Compound  Symmetry  Case  Method  Remark  Result
AlTa2HfC4  P1  P1 ordering, 50% unlike pairs  r2SCAN  -  average DOS within approximately ±0.4 eV of the Fermi level 0.169 states/eV per atom; energy relative to the ordered C2/m structure -2.394 meV atom⁻¹
MoWFe2S8  Imm2  -  rev-vdW-DF2  -  average DOS within approximately ±0.4 eV of the Fermi level 0.326 states/eV per atom; spin polarization near the Fermi level -16.52 %; maximum local spin moment 1.294 Bohr magnetons
CuSrO6I  P-31c  -  r2SCAN  -  average DOS within approximately ±0.4 eV of the Fermi level 0.551 states/eV per atom; energy relative to the ordered P312 structure -0.214 meV atom⁻¹
ordered Si3.5Ge0.5C3  R3m  external pressure of 3 GPa  r²SCAN-L  doubtful: the average over energy may be far from the value at the Fermi level itself, and can even change the other way  average DOS within approximately ±0.4 eV of the Fermi level 0.117 states/eV per atom
Gd3CdO  R-3m  ε_[0001] = -3%, uniaxial  PBEsol  doubtful: the average over energy may be far from the value at the Fermi level itself, and can even change the other way  average DOS within approximately ±0.4 eV of the Fermi level 1.082 states/eV per atom
Ge6Se5  C2/m  -  HSE06  -  average DOS within approximately ±0.4 eV of the Fermi level 0.283 states/eV per atom
Ni3RuY4  P4/mmm  -  OFR2  -  average DOS within approximately ±0.4 eV of the Fermi level 0.584 states/eV per atom
Bi2FeCoO8  Cmmm  -  PBEsol  doubtful: the run may have ended in a false, metastable or unconverged electronic or spin state  average DOS within approximately ±0.4 eV of the Fermi level 0.480 states/eV per atom; spin polarization near the Fermi level -46.57 %; maximum local spin moment 1.972 Bohr magnetons
ScHf3Ge4Sb4  P-1  -  r2SCAN  -  average DOS within approximately ±0.4 eV of the Fermi level 0.382 states/eV per atom; energy relative to the ordered I4mm structure 0.511 meV atom⁻¹
Ta2Nb2S7Te  Pm  -  LDA  -  average DOS within approximately ±0.4 eV of the Fermi level 0.650 states/eV per atom
AgSb2Br12  P-1  -  PBEsol+D3(BJ)  -  average DOS within approximately ±0.4 eV of the Fermi level 0.513 states/eV per atom
NbZr3Se6Te2  P3m1  -  optPBE-vdW  -  average DOS within approximately ±0.4 eV of the Fermi level 0.559 states/eV per atom
SnPt2Ca5  I4/mcm  -  PBEsol  -  average DOS within approximately ±0.4 eV of the Fermi level 0.510 states/eV per atom; G_VRH 20.94 GPa; Hill-averaged Young's modulus 54.07 GPa; second-order elastic constant C11 68.64 GPa; second-order elastic constant C12 38.81 GPa; second-order elastic constant C13 30.82 GPa
Ta7Co6  R-3m  -  WC  -  average DOS within approximately ±0.4 eV of the Fermi level 1.056 states/eV per atom
Sc3C2Ge  P63/mmc  -0.75% biaxial strain in the (11-20) plane  r2SCAN  -  average DOS within approximately ±0.4 eV of the Fermi level 0.579 states/eV per atom; E_strain 0.632 meV atom⁻¹; average in-plane stress (tensile positive) -1.089 GPa
ZrNbCu2Sn4  Cm  at 16 GPa  PBEsol  -  average DOS within approximately ±0.4 eV of the Fermi level 0.299 states/eV per atom